Computed values

## Mg4B7F (P-3m1)
r²SCAN results
V/N: 9.9 A^3/atom

## P2S3 (C2)
r2SCAN+rVV10 results
E_f: -0.18 eV/atom
experimental value: P2S3 (phase not stated): formation enthalpy -19.2 kcal/mol (298 K)